Simulation summary

Formula  System  Theory  Remark  Result
the reaction CHC* + O* → C2* + OH* on W(110)  -  rev-vdW-DF2  not checked against measurements  reaction energy relative to isolated adsorbed species, without coadsorbate interactions 1.13 eV
step MoH₂* + H* → MoH* + H₂* on the Si-terminated (112) facet of the tetragonal phase of MoSi₂  -  r2SCAN+rVV10//rev-vdW-DF2  this method puts whole depositions too far uphill  reaction energy relative to isolated adsorbed species, without coadsorbate interactions 1.11 eV
NiAl(110) with a terrace F coverage of 9.7 nm⁻²  etch step *NiF + *F → NiF2(g) (the Ni is an adatom, and takes F from the terrace), periodic surface cell, 0.92 nm² in area  RPBE//r2SCAN+rVV10  not checked against measurements  reaction energy to the adsorbed product in its lowest form found -0.09 eV
Rh(CO)_ads → Rh_ads + CO_ads on rhodium (211)  -  optB88-vdW//rev-vdW-DF2  this method puts whole depositions too far uphill  reaction energy relative to isolated adsorbed species, without coadsorbate interactions -0.07 eV